First-principles data

Task: estimate the r2SCAN+rVV10+SOC result for Pt<sub>3</sub>Ag<sub>2</sub>IrMo<sub>2</sub> (Pmm2) (uniaxial strain ∥ [001]: -3%).
Answer: density of states within about 0.2 eV of the Fermi level 0.837 states/eV per atom